| crystal | symmetry | method | remark | volume [Å³ per atom] |
|---|---|---|---|---|
| Y2SiGeO7 | P4_3, No. 78 | SevenNet-0+D3(BJ) (machine-learned potential) | - | 12.8 |
| TiTa | P4/nmm, No. 129 | PBEsol | - | 17.1 |
| BiSbP2 | Pm | MACE-MPA-0 (machine-learned potential) | - | 25.5 |
| Zr3Pt4Si4 | Immm | PET-OMat-S (machine-learned potential) | - | 16.4 |
| LaAgS2O8 | P-3m1, No. 164 | SevenNet-0 (machine-learned potential) | - | 15.5 |
| Sr3Cu4Al2 | C2/m | PBEsol | - | 22.0 |
| Co4Pd3 | Immm, No. 71 | PBEsol | - | 12.4 |
| SrMgAl4 | P6/mmm, No. 191 | PBEsol | - | 21.9 |
| Ba2Pb4HfO8 | I4/mmm, No. 139 | HSE06 | - | 18.8 |
| SrMg2Pt | Cmcm, No. 63 | r2SCAN | - | 24.9 |
| Sr3Mg3Sn2O | P1, No. 1 | PBEsol | - | 25.6 |
| ordered ZnTe0.5S0.5 | P-4m2, No. 115 | r2SCAN+rVV10 | - | 23.6 |
| CaZnGe2N4 | I-4 | HSE06 | - | 12.5 |
| Mn2Fe5 | P-1, No. 2 | MEAM (force field) | - | 11.9 |
| ordered Nb0.5Ta0.5W | Immm, No. 71 | HISS | - | 16.6 |
| Ti2FePtSb2 | I-42d, No. 122 | r2SCAN+rVV10 | - | 18.1 |
| Cs5AuAsP | R3m | HSE06 | - | 39.7 |
| NiIn3 | P42/mnm | r2SCAN | - | 21.1 |
| In2HfSiO7 | Cm | MACE-MPA-0 (machine-learned potential) | - | 14.1 |
| NiBi4 | P4/nbm | PET-OMat-S (machine-learned potential) | - | 27.4 |
| WSnS3Te | Imm2, No. 44 | PET-OMAD-S (machine-learned potential) | - | 25.2 |
| Cr3Si-type Ta3Pt | - | HSE06 | - | 17.1 |
| FeCo4Ni8 | C2/m, No. 12 | EAM (force field) | - | 11.0 |
| Ru2NiCu | P4/mmm, No. 123 | PBEsol | - | 12.2 |
| Nb3Mo2CrC5N | Cm, No. 8 | HSE06 | not the ground state; doubtful: the cell isn't fully relaxed | 10.7 |
| VFe2NiPt2 | I4mm | PBEsol | - | 12.7 |
| Hf2PdSi2 | C2/m, No. 12 | SevenNet-l3i5 (machine-learned potential) | - | 16.8 |
| Sc4ZrRh5 | P4/mmm, No. 123 | r2SCAN | - | 16.8 |
| AlP3 | R-3m, No. 166 | r2SCAN | - | 17.1 |
| ZrNiIr | Imma, No. 74 | r2SCAN | - | 15.3 |
| Hf2ZrIn4 | P4/mbm, No. 127 | PET-MAD-S 1.6 (machine-learned potential) | - | 23.2 |
| Ru2PtNiSi4 | Amm2, No. 38 | r2SCAN | - | 13.0 |